Simulation summary

crystal & system & functional & electron affinity χ [eV] & lab value \\
\hline
layered hexagonal AlN & (10$\bar{1}$0)-oriented surface, 8.6 Å film & HSE06@PBE & 2.71 & AlN (phase not stated): electron affinity 1.9 eV (clean surface, approximate) \\